At the DFT (r2SCAN) level, Li3AuO3 (space group P42/mnm) (at 300 K) shows a percentage ratio of third-order to harmonic forces under classical thermal sampling of 19, a percent 4-phonon contribution to τ⁻¹ of heat-carrying phonons of 12 and a wave-like tunneling share of κ$_L$ in percent of 8.
According to r²SCAN+U, CrGeNbO$_6$ (space group P4$_2$nm) (temp. 600 K) has a percentage ratio of third-order to harmonic forces under classical thermal sampling of 19, a percent 4-phonon contribution to τ⁻¹ of heat-carrying phonons of 8 and a wave-like tunneling share of κ$_L$ in percent of 14.